First-principles data

Formula; Space group; experimental value; Theory; Calculated band-gap energy [eV]
orthorhombic TiYO3; -; band gap = 1.0 eV (orthorhombic perovskite, Mott gap); r²SCAN+U+rVV10; 1.17
trigonal ThBi2Cs2Se6; P-31m; -; HSE; 2.42
orthorhombic AlSiP3; Pnma; -; HSE; 0.64
GdFeB2; Pnma; -; r²SCAN; 0.00
orthorhombic UNa2O4; Cmmm; -; DD-r²SCANH with spin-orbit coupling; 5.46
cubic MgCsF3; Pm-3m; -; HSE; 9.09
cubic YLiRb2F6; Fm-3m; -; DD-r²SCANH with spin-orbit coupling; 12.75
monoclinic Sn2MnLiS6; C2/m; -; GGA-PBE; 0.00
C15 Al2Sc; -; band gap = 0 eV (C15 (Cu2Mg type), a metal, no gap); r²SCAN; 0.00
triclinic Nb2FeO6; P1; Nb2FeO6 (columbite, Pbcn): optical gap = 2.08 eV (Fe2+ to Nb5+ charge-transfer transition); r²SCAN+U; 1.66
tetragonal W2LuLiO8; I-4; -; HSE; 5.21
alpha-BeSO4; -; -; DD-r²SCANH; 12.02
cubic SnIr3; Pm-3m; -; GGA-PBE; 0.00
tetragonal Bi2AuLa; P4/nmm; -; HSE; 0.00
triclinic ZnAsO2Br; P1; -; HSE06+D3; 4.19
triclinic Mo2Mn2Sr4O11; P1; -; r²SCAN+U; 1.24